1. gas-phase reaction SiCl3I → SiCl3 + I: optB88-vdW//PBE0-D3(BJ) reaction enthalpy at 298 K 278.1 kJ/mol
2. In-Ga-Zn oxide (amorphous, 2:1:1 metal atomic ratio), O atom (bonded to 2 In and 1 Ga at 1.80 to 2.20 Å), defect-free, quenched sample 2: DFT (r2SCAN) (remark: such values missed their lab check; a learned potential made the glass) quadrupole coupling C_Q of ¹⁷O 4.74 MHz, field-gradient asymmetry η 0.60
3. oxygen-deficient ferroelectric o-phase Hf0.75Zr0.25O2 (Pca2_1), uncompensated, O-site vacancy fraction 6.25%, stress-free, one quasi-random Hf24Zr8O60 cell, single domain, axis 1 the long one and 3 along the polarization as counted from fluorite: DFT (r2SCAN) (remark: not checked against measurements) piezoelectric constant d33 -3.4 pm/V, piezoelectric constant d31 -2.0 pm/V, piezoelectric constant d32 -1.8 pm/V, piezoelectric constant d15 -1.7 pm/V, piezoelectric constant d24 6.9 pm/V, piezoelectric constant d33,f of a clamped film (along c) -4.64 pm/V
4. first transition state in the aqueous cleavage of the Si-O bond of Si(CH2NH2)(OH)2-OSiH3 (a cluster model of a low-k film or a silane's monolayer) by water, 3 further explicit waters, in pure water, associative path; at this point: Si-O forms and H transfer: B3LYP-D4/C-PCM Si-O distance (bond to the leaving group) 1.667 Å, magnitude of the imaginary frequency 167 cm-1, Si-O distance (forming bond) 2.408 Å, angle between the forming bond and the bond to the leaving group 176 degrees
5. chlorine on the Ru sublattice at the Σ3 (112)[1-10] symmetric tilt grain boundary in RuAl with the CsCl structure, 4.59 solute atoms per nm²: LAK + Landauer transport (remark: the same calculation in r2SCAN missed its lab check on pure metals' clean boundaries; may not be converged) specific resistance added to the clean boundary's 2.72 fΩ m², specific resistance 3.42 fΩ m², mean electron reflection probability 82.3 %, Landauer conductance per area 0.2411 ×10¹⁵ S/m²
6. B penetration TS at CoSi(100) (Co/Si-terminated), 1.3 B atoms/nm², between its most stable site up to 2.15 Å deep and that 2.15 to 4.3 Å deep: rev-vdW-DF2 (remark: the saddle leads to a state with a displaced host atom) largest displacement of a host atom 0.68 Å, strain energy of the host lattice 2.08 eV
7. decomposition of chemisorbed or physisorbed AlCl3F to surface-bound AlCl2F and Cl on Al/Rh-terminated RhAl(110): r2SCAN+rVV10//rev-vdW-DF2 (remark: this method puts whole depositions too far uphill) reaction energy (each species adsorbed separately) -0.29 eV
8. Si (Fd-3m), Ti on Si's site at the Lomer edge dislocation, Burgers vector 1/2⟨110⟩, line along ⟨110⟩, glide plane (001), core structure: 5/7 ring, one defect per 15.4 Å of line: DFT (r2SCAN) (remark: the crystal between the cell's cores is strongly sheared) distance from Ti to its nearest atom (at the core, charge 0) 2.49 Å, Löwdin charge of Ti (at the core, charge 0) 0.81 e, distance of its best site from the core's centre (charge 0) 4.4 Å, excess Voronoi volume of its best site in the clean core (charge 0) 1.9 %
9. the reaction BH2N(C(CH3)(NCH3))(CH3)* → Me-amd* + BH2* on Ru(0001), Me-amd: N,N'-dimethylacetamidinate: rev-vdW-DF2 (remark: this method missed its lab check) activation barrier from the adsorbed reactant 0.95 eV, energy of the transition state relative to the gas-phase reactant -2.52 eV
10. interstitial H at the coincidence interface of B20 CoSi(001) with bcc Ta(110), one solute atom per 1.15 nm², matched at 6:15 surface cells, rotated by 1°, Ta strained by 2.7% and -3.2%: DFT-PBEsol (remark: the same calculation in r2SCAN missed its lab check; an idealized interface, with no sites tried inside the Ta; the interface was relaxed in a higher electronic state; the conductor would break within itself first) Rice-Wang change in the work of separation per solute atom (negative if embrittling) (solute on the CoSi fracture surface) 0.24 eV
11. otherwise Cl-saturated Ge(001)(2×1), reaction Si2H6(g) → SiH3* + SiH3* (dissociative adsorption) at the two atoms of one dimer (bare Ge and bare Ge), 2.56 nm² cell: transition-state theory on rev-vdW-DF2//r2SCAN+rVV10 (remark: r2SCAN+rVV10 missed its lab check on barriers; the saddle may be that of another motion) log10 of the rate of crossing the barrier in s⁻¹ (from the gas at 1 Torr, per free site, 300 °C) 4.1, log10 of the rate of crossing the barrier in s⁻¹ (from the gas at 1 Torr, per free site, 400 °C) 3.7, log10 of the rate of crossing the barrier in s⁻¹ (from the gas at 1 Torr, per free site, 500 °C) 3.5, log10 of the rate constant of crossing the barrier in s⁻¹ (from the adsorbed state, 300 °C) 8.5, log10 of the rate constant of crossing the barrier in s⁻¹ (from the adsorbed state, 400 °C) 9.2, log10 of the rate constant of crossing the barrier in s⁻¹ (from the adsorbed state, 500 °C) 9.7
12. gas-phase reaction La(NEtMe)3 → La(NEtMe)2 + NEtMe: PBE0-D3(BJ) (remark: not checked against measurements) bond dissociation enthalpy at 298 K 319.1 kJ/mol, reaction entropy at 298 K and 1 bar 200 J/(mol K)
13. free-standing (101)-oriented anatase TiO2 film (I41/amd, 4 cation layers thick), 2×1 cell, with 2 HF taken up on each face per 39 Å² cell: r2SCAN+rVV10 (remark: not checked against measurements; these methods wrongly put other TiO2 phases below rutile) energy relative to the bulk rutile (P42/mnm) phase and free HF at 0 K -112.9 meV per cation, energy of the crystal that it was cut from relative to the bulk rutile (P42/mnm) phase -4.3 meV per cation
14. O_i defect in amorphous In-Ga oxide, cation ratio In:Ga = 1:2, at a site where it rests at charge 0 as a peroxide ion, with O bonded to Ga at 1.90 Å, Ga at 2.05 Å, and O bonded to Ga at 1.97 Å, Ga at 2.01 Å: DD-PBE0 (remark: a learned potential made the glass; not checked against measurements, and a related check on crystals missed; a single hole may be bound too weakly; one site in one model; includes a lasting rearrangement of the glass) transition level below conduction band (0/-1) 1.31 eV, transition level above valence band (0/-1) 2.77 eV
15. bare MgO(100), Cl atom (bonded to Mo) of intact adsorbed MoO2Cl2, coverage 0.71 per nm²: HSE06 ΔSCF on r2SCAN+rVV10 geometries (remark: not checked against measurements; a bond of the surface opens; less sure, as electrons probably drifted into a level that the hole pulls down) core-level Cl 2p3/2 binding-energy shift (relative to Cl bonded to Mo in gaseous MoO2Cl2) -3.32 eV
16. [Ti(C2H3O3)(OH)3(H2O)](aq), distorted octahedral, singlet, ligand bound by 1 alcohol OH and 1 carboxyl O, protonated at coordinated alcohol O; ligand, in any protonation state: glycolate: B3LYP-D4/C-PCM with no outer waters O-H bond length of the most positive H 0.970 Å, zero-point energy 313.6 kJ/mol, coordination number of Ti 6
17. reduced-density amorphous SiO2, reaction Si-O + H2O → Si-OH + H-O of one molecule with one Si-O bond, at one 1.63 Å bond picked for a low transition state and for a low product, with the attacked Si bonded to 4 O, and the leaving O to 2 Si at an angle of 160° to the bond: PBE0-D3(BJ) on r2SCAN+rVV10 geometries (remark: barely checked against measurements; the glass is a bond-switching model; probably about 0.2 eV too low, to judge by coupled cluster on molecules) transition-state energy (relative to the free gas and the empty glass) 0.57 eV, activation barrier (from the molecule's lowest state beside the bond) 1.04 eV
18. wurtzite AlN:Si with 6.25% cation-site substitution and 2.08% of cation sites vacant for charge compensation, stress-free, one quasi-random Al44Si3N48 cell, single domain: DFT-PBEsol (remark: not checked against measurements) piezoelectric constant e33 1.60 C/m², piezoelectric constant e31 -0.62 C/m², piezoelectric constant e15 -0.35 C/m², piezoelectric constant e31,f of a clamped film -1.10 C/m²
19. CaF2 (Fm-3m), lithium-for-calcium substitution, with the pure elements as reservoirs: hybrid DFT (HSE06) (remark: not checked against measurements) formation energy with Fermi level in mid gap 4.30 eV, most stable charge with Fermi level in mid gap -1 e, formation energy with Fermi level at valence band top (charge +1) 6.97 eV, formation energy with Fermi level at valence band top (charge 0) 7.62 eV, formation energy with Fermi level at valence band top (charge -1) 9.02 eV
20. the reaction CH2OH* → HCHO* + H* on W(110): harmonic transition-state theory on RPBE//rev-vdW-DF2 log10 of the forward rate constant in s⁻¹ (200 °C) 9.2, log10 of the forward rate constant in s⁻¹ (300 °C) 9.9, log10 of the forward rate constant in s⁻¹ (400 °C) 10.4, log10 of the backward rate constant in s⁻¹ (300 °C, per site at unit coverages) -1.2
21. isolated neutral Na–Xe atom pair, lowest electronic state found, relative to the separate atoms: scalar-relativistic ωB97M-V (remark: not checked against measurements) interaction energy (3.25 Å apart) 0.153 eV, interaction energy (3.5 Å apart) 0.096 eV, interaction energy (3.75 Å apart) 0.063 eV
22. bare Mo(110) slab, Al atom (in CH3Al; bonded to C, and to 4 Mo of the surface) of the adsorbed product of the step AlMe2* → AlMe* + Me* (earlier: AlMe3 monomer dissociates at its bond to Me), coverage 0.89 per nm²: r2SCAN on r2SCAN+rVV10 geometries (remark: the product may have lower forms) Bader charge of Al (ground state) 1.31 e, Bader charge of Al (with the core hole, counting its charge) 0.23 e, adsorbate's gain of Bader electrons with the core hole (which overstates the charge transfer) 1.91
23. aqueous conversion of [TaO(NH3)(OH)3(H2O)] (octahedral, singlet) to [Ta(NH3)(OH)5] (octahedral, singlet), balanced by liquid water: ωB97M-V/SMD//B3LYP-D4 with 12 explicit outer waters and a learned potential's vibrations (remark: not checked against measurements; unsure by about 10 kJ/mol) standard Gibbs energy change at 25 °C 11.0 kJ/mol
24. CN on Si-terminated TiSi(210) (b < c < a setting): RPBE//rev-vdW-DF2 (remark: the same calculation in rev-vdW-DF2 missed its lab check) formation energy (against CH4(g), NH3(g) and H2(g)) 2.68 eV
25. the reaction IrCl(CO)2* → Ir(CO)2* + Cl* on Al/Ir-terminated IrAl(110): harmonic transition-state theory on RPBE//rev-vdW-DF2 log10 of the forward rate constant in s⁻¹ (200 °C) 7.4, log10 of the forward rate constant in s⁻¹ (300 °C) 8.2, log10 of the forward rate constant in s⁻¹ (400 °C) 8.7, log10 of the backward rate constant in s⁻¹ (300 °C, per site at unit coverages) 3.4
26. gas-phase ion-pair formation e⁻ + GaEt2Cl → GaEt2⁺ + Cl⁻ + e⁻: r2SCAN-D4//ωB97X-D3(BJ) (remark: not checked against measurements) thermochemical threshold energy at 0 K 6.97 eV
27. HfZrO4 (P-1), titanium-for-hafnium substitution, an ordered alloy, with the pure elements as reservoirs: r2SCAN with HSE06 band edges (remark: not checked against measurements) formation energy with Fermi level in mid gap 1.86 eV, most stable charge with Fermi level in mid gap 0.00 e
28. gas-phase Sc(OH)2⁺ production via e⁻ + Sc(OH)3 → Sc(OH)2⁺ + OH + 2e⁻: B2GP-PLYP-D3(BJ)//ωB97X-D3(BJ) (remark: not checked against measurements) thermochemical threshold energy at 0 K 11.48 eV
29. gas-phase dissociative ionization e⁻ + Ga(hfac) → Ga + hfac⁺ (rearranged) + 2 e⁻, hfac: hexafluoroacetylacetonato: B2GP-PLYP-D3(BJ)//ωB97X-D3(BJ) (remark: not checked against measurements) thermochemical threshold energy at 0 K 14.80 eV
30. loss of I⁻ from SnOI2 on gas-phase electron attachment to leave neutral SnOI: B2GP-PLYP-D3(BJ)//ωB97X-D3(BJ) (remark: not checked against measurements) thermochemical threshold energy at 0 K -0.90 eV
31. gaseous Y(OMe)⁺, doublet, cation of: methoxoyttrium: ωB97X-D3(BJ) Hirshfeld charge on the Y atom 1.12 e, Hirshfeld charge on the methoxo ligand -0.12 e, Hirshfeld spin population on the Y atom 0.98, Hirshfeld spin population on the methoxo ligand 0.02
32. a-InGaZnO4 cooled at a rate of 3 × 10¹² K/s, O atom (bonded to 1 In and 2 Ga at 1.81 to 2.15 Å), defect-free, quenched sample 5: DFT (r2SCAN) (remark: such values missed their lab check; a learned potential made the glass) quadrupole coupling C_Q of ¹⁷O 5.17 MHz, field-gradient asymmetry η 0.48